## bare Ta(110), adsorbed atomic N, coverage 0.81 per nm²
r²SCAN on r²SCAN+rVV10 geometries results
adsorbate-modified work function: 4.82 eV

## the reaction HCHO* → CH2* + O* on Ru(0001) precovered with 1.9 (EtCp) per nm², 1.59 nm² cell
harmonic transition-state theory on rev-vdW-DF2 results
remark: this method missed its lab check on clean surfaces' barriers
log₁₀ of the forward rate constant kf (s⁻¹) at 200 °C: 2.7
log₁₀ of the forward rate constant kf (s⁻¹) at 300 °C: 4.6
log₁₀ of the forward rate constant kf (s⁻¹) at 400 °C: 5.9

## H_i close to the Ge(111)–GeO2 boundary, 6.2 Å deep in the Ge from interface 1, bonds to 2 Ge at charge +1 vs. 1 Ge at charge -1
HSE06 hybrid DFT results
remark: one site in one model; this method missed its lab check
Hubbard U of the defect level, U_eff, with q = 0 as the middle charge state: -0.38 eV

## wurtzite aluminum nitride (space group P63mc, hexagonal), nearest-neighbor Sc_Al–Be_Al pair, charge 0, spin 1/2, about C1 symmetry, nucleus: Sc with 4 N at 2.04 to 2.08 Å, part of the defect, 3.78 Å from the atom with the most spin
PBEsol on HSE06 geometries results
remark: not checked against measurements
scandium-45 quadrupole coupling constant (QCC): -10.8 MHz

## a Ga dangling bond (backed by two As and one O) near the interface of Al2O3 on cation-terminated In0.5Ga0.5As(001), 0.5 Å into the In0.5Ga0.5As from interface 1, the upper cation-terminated (001) face of In0.5Ga0.5As against Al2O3, total charge 0, reaction: Ga-H + H2O → Ga-OH + H2
r²SCAN+rVV10 results
remark: one path at one site in one model; the products have a lower arrangement; not checked against measurements
ΔE of the final state (reference: passivated site alone at q = 0 and free H2O): -0.62 eV

## H-modified Cu(111) (1.5 H nm⁻² added to the bare surface), recoil ejection of CuH from the surface, collective kick of the CuH unit (shared ligands in) along the surface normal, outward, 9 Cu–Cu and 2 H–Cu bonds to the surface, Cu at −0.96 Å relative to the highest atom, 0.66 nm² cell, 0 K, one 4.856 eV trajectory
r²SCAN molecular dynamics results
maximum atomic displacement in the slab as the CuH clears the surface: 0.19 angstrom

## zinc-blende InP (space group F-43m), O on P's site next to Si on In's site, charge 0, Cs symmetry, local vibrational mode: the highest of 8, mainly a stretch of Si-O
r2SCAN meta-GGA results
Δω_harm (¹⁶O → ¹⁸O at the defect O): -31.4 cm^-1
isotopic shift Δν in the harmonic approximation (³⁰Si relative to ²⁸Si at the Si atom of the defect): -10.8 cm^-1

## Ge(100)-(2×1), with one OH and one H on each dimer, and every OH on the same side of the row, etch step (*Ge)2(*GeH)Ge(OH) + HCl(g) → (*Ge)2GeCl(OH) + *GeH2 (HCl breaking the Ge-Ge dimer bond), at the Ge that starts bonded to O at 1.80, Ge at 2.44, Ge at 2.45 and Ge at 2.51 Å, whose 2.51 Å bond breaks, 1.28 nm² cell
transition-state theory on rev-vdW-DF2//r²SCAN+rVV10 results
remark: r2SCAN+rVV10 missed its lab check on barriers; a higher saddle may lie on the way; a lower path may exist
log10 of the reaction rate per free site in s⁻¹ from the gas phase at 1 Torr and 250 °C: -4.2
log10 of the reaction rate per free site in s⁻¹ from the gas phase at 1 Torr and 600 °C: -1.3

## atomic H adsorbed on Ru/Si-terminated CsCl-type RuSi(110) precovered with 3.1 Cl per nm², 0.97 nm² cell
optB88-vdW//rev-vdW-DF2 results
remark: the same calculation in rev-vdW-DF2 missed its lab check on clean surfaces
ΔE_form, H2(g) reference: -0.22 eV
E_ads − E_ads(clean surface), positive if weaker: -0.03 eV

## adsorbate-free β-Si3N4(10-10), N atom (in C6H17HfN3; bonded to 2 C and Hf, and to Si of the surface) of reacted Hf(NMe2)4 (split into C6H17HfN3 (on N and Si), H (on N) and C2H6N (on Si)), adsorbed at a surface density of 0.76 × 10¹⁴ per cm²
HSE06 ΔSCF on r²SCAN+rVV10 geometries results
remark: not checked against measurements; other products may be lower
N 1s core-level shift with respect to N bound to 2 C and Hf in gas-phase Hf(NMe2)4: 2.90 eV

## the aqueous cleavage of the Si-N bond of Si(NH2)3-N(SiH3)2 (a cluster model of silicon nitride) by water (helped by acetic acid), 3 further explicit waters, etchant at 1 mol/L, associative path
PBE0-D3(BJ)/SMD//B3LYP-D4 results
remark: this method missed its lab check; in ωB97M-V/SMD it lies below a neighboring minimum, so is no barrier from that side
relative Gibbs energy of TS2 (hydrogen transfer, 25 °C, separated reactants as zero): -11.3 kJ mol⁻¹

## NiSi (nickel monosilicide) (space group Pnma, orthorhombic), aluminum–carbon pair, where aluminum replaces silicon and carbon is displaced from the center of a vacant nickel site,, MnP structure type, 96-site cell, separated by 4.13 Å (3.48 Å between the unrelaxed lattice sites), 1 common host neighbour(s), C with 4 Si and 1 Ni neighbours
r2SCAN meta-GGA results
minimum C-Si distance: 1.89 angstrom
distance of the carbon atom from its nominal lattice position: 0.91 angstrom

## hydroxylated (0001) surface of wurtzite ZnO with 5.6 bridging OH groups per nm², surface O atom (bonded to H and Zn; accepting an H bond from O; 0.6 Å above the adsorbate-free surface's top heavy atom; one of 2 alike) beside intact adsorbed H2O2, adsorbed at a surface density of 0.92 × 10¹⁴ per cm²
HSE06 ΔSCF on r²SCAN+rVV10 geometries results
remark: the slab has an unscreened polarization field; the slab's own field lowers the top's lines by roughly 0.2 eV against the substrate's; at best metastable, as a reacted form is lower; a bond of the surface opens
BE(O 1s) relative to E_vac of the surface prior to adsorption (single-line experimental calibration): 534.51 eV
O 1s relative binding energy (substrate line set to zero): 1.40 eV

## elementary step SiH4* → SiH3* + H* on the Si termination of NbSi2(10-12) at 9.1 nm⁻² Cl precoverage, surface cell area 1.53 nm²
harmonic transition-state theory on optB88-vdW//rev-vdW-DF2 results
remark: the same calculation in rev-vdW-DF2 missed its lab check on clean surfaces' barriers; the layer has a lower arrangement that the search missed; the surface itself rearranges; the layer rearranges into a higher form than its reference, and a lower one may exist; the search may have missed a lower arrangement of the layer; may include a further rebuilding of the surface; the barrier may be far too high, as the top wasn't joined to the reactant; any barrier to entering the layer is left out; no saddle, as the path falls straight to the products
log10 of the reactive sticking coefficient at 300 °C, neglecting site blocking by the layer: -6.8

## bare CoSi2(111), ending in a Si-Co-Si trilayer, surface Co atom (bonded to 7 Si, and to Si of the adsorbate; 0.4 Å below the adsorbate-free surface's top heavy atom) beside reacted SiBr4 (split into Br2Si (on Co and Si) and 2 × Br (on Co and Si)), coverage 0.91 per nm²
RPBE ΔSCF on r²SCAN+rVV10 geometries results
remark: its lab check passed, but had no case like this; its calibration, in a metal, may not carry over; other products may be lower
binding energy of the Co 2p3/2 photoemission line (zero at the Fermi level, calibrated using one measured line): 778.67 eV

## Si3H8 on Si-precovered (11.8 nm⁻²), Si-terminated TaSi2(10-12), surface cell area 1.53 nm²
optB88-vdW//rev-vdW-DF2 results
remark: the same calculation in rev-vdW-DF2 missed its lab check on clean surfaces; an adsorbed state may be short-lived; it may split as it lands; the clean surface was searched harder than the layer; it binds differently on the clean surface
E_ads − E_ads(clean surface), positive if weaker: 0.24 eV